Simulation summary

wurtzite AlN (space group P63mc), C on N's site next to Ca on Al's site, charge +4, C1 symmetry by PBEsol at r2SCAN's lattice → d(C–N) at the defect 1.182 Å
Au (gold) (space group Fm-3m), migration of the Ta_Au–V_Au pair, path: the lowest for long-range travel by PBEsol (remark: this method missed its lab check) → diffusion barrier at -1.5% volume change under isotropic (hydrostatic) strain 1.971 eV, diffusion barrier at +1.5% volume change under isotropic (hydrostatic) strain 1.870 eV, lowest migration barrier over all orientations under -2% biaxial strain in the (111) plane 1.944 eV, lowest migration barrier over all orientations under +2% biaxial strain in the (111) plane 1.886 eV, lowest migration barrier over all orientations with uniaxial stress along [100] giving -1% strain 1.892 eV, lowest migration barrier over all orientations with uniaxial stress along [100] giving +1% strain 1.848 eV
the reaction Al(CH3CH(CH2)CH3)F* → Al(CH3CH(CH2)CH3)* + F* on Al-terminated NiAl(100) by harmonic transition-state theory on RPBE//rev-vdW-DF2 → log10 of the forward rate constant in s⁻¹ at 200 °C 9.4, log10 of the forward rate constant in s⁻¹ at 300 °C 10.0, log10 of the forward rate constant in s⁻¹ at 400 °C 10.4, log₁₀(k_−1/s⁻¹), reverse step, per site with θ = 1 for each reacting adsorbate, T = 300 °C 5.0
Mo-for-Si substitution at the (011) twin interface in MnP-type NiSi, one impurity atom per 0.66 nm² by PBEsol (remark: not checked against measurements) → segregation energy at the most stable site, relative to a substitutional site in bulk NiSi (negative = favorable segregation) -0.01 eV
aqueous-phase scission of the germanium–silicon bond in GeH2(SiH3)-SiH3 (a molecular model for SiGe) by the F⁻ ion, no explicit water beyond the model, etchant concentration 1 mol·L⁻¹, direct mechanism, no adduct formed by PBE0-D3(BJ)/SMD//B3LYP-D4 (remark: this method missed its lab check; the change with temperature is unreliable; rough, as its top isn't a saddle; with so few waters the barrier may be far off; ωB97M-V's barriers for Ge and SiGe are far above those from measured etch rates) → log10 of the Eyring rate constant per bond (s⁻¹) at 80 °C and 1 M etchant -3.1
amorphous In-Zn-O with In:Zn = 1:1, In atom (with a share of the trapped electrons; neighbours O at 2.19, 2.23, 2.25, 2.36 and 2.62 Å; nearest metal Zn at 2.95 Å; 1.92 Å from the defect) at an O vacancy (charge 0; the missing O was bonded to 1 In and 3 Zn; nearest metals In at 1.9 Å, Zn at 2.0 Å, Zn at 2.3 Å, Zn at 2.4 Å and In at 2.9 Å) by r2SCAN (remark: such values missed their lab check, which had only other elements; a learned potential made the glass; it may ionize in a larger cell) → C_Q(¹¹⁵In) -100 MHz, electric-field-gradient (EFG) asymmetry η 0.80
hexagonal boron nitride, Mg-on-B substitution neighboring a C-on-N substitution, at the measured lattice, charge 0, atom: Mg with 3 N at 1.94 to 2.14 Å and 1 C at 2.11 Å, part of the defect by r2SCAN → ground-state Bader charge of Mg 1.61 e
homogeneous gas-phase protolytic reaction between WO2Cl2 and HBr producing WO2BrCl and HCl by PBE0-D3(BJ)//ωB97X-D3(BJ) (remark: the same calculation in ωB97M-V missed its lab check on activation energies) → enthalpic barrier at 298 K from infinitely separated reactants along the singlet reaction path 39.5 kJ mol⁻¹
Ru monomer at an A step (square microfacet) on Hf(0001) by r2SCAN+rVV10 (remark: this method missed its lab check on metal adatoms; the program warned about an electronic state; the slab's magnetism may be an artefact) → adsorption energy at the step foot, relative to the free atom (negative = bound) -7.715 eV
H_Ru in RuAl(110) (Al/Ru-terminated, site depth 2.1 Å), side-of-vacancy site for H, vacancy formation energy included by r2SCAN+rVV10 on rescaled rev-vdW-DF2 geometries (remark: the same calculation in rev-vdW-DF2 missed its lab check on pure metals; the slab may have a lower magnetic state) → defect formation energy of substitutional H at Ru site, referenced to gaseous ½ H2 and elemental solid Ru 1.24 eV, segregation energy relative to the equivalent site 4.2 Å below the surface (negative if this site is favored) -0.47 eV
Ag (silver) (space group Fm-3m), As substituting for Ag at the (111) coherent twin boundary by RPBE on rescaled r2SCAN geometries (VASP) (remark: not checked against measurements) → segregation energy at the site closest to the fault plane (negative = bound) -0.013 eV
monoclinic zirconium dioxide, Si-on-Zr substitution, charge -1, C1 symmetry, local vibrational mode: the 2nd highest of 2, mainly a stretch of O-Si by r2SCAN (remark: its lab check passed, but had no case like this; may lie within the host's longitudinal optical band) → harmonic vibrational frequency 845 1/cm, harmonic vibrational frequency with silicon-30 substituted for the defect's silicon-28 atom 839 1/cm